Simulation summary

When a Ni interstitial defect in 4H-silicon carbide (P6<sub>3</sub>mc) (4H phase, neutral defects at a density of 1×10^20 cm^-3, orientationally averaged) is calculated with HSE06 (partly with r2SCAN force constants) + T-matrix and Boltzmann transport (remark: the same calculation in r2SCAN missed its lab check; from a small supercell, whose images affect the defect strongly), the lattice thermal conductivity at 300 K (with only the defect's force-constant change, as if it had no mass) is 342 W/(m K).